formula, space group, method, mixing energy relative to Sc2Te3 and Sc2Se3 in the Fddd structure [meV/atom]
Sc8Te7Se5, "P1, No. 1", DFT-PBEsol, 21.13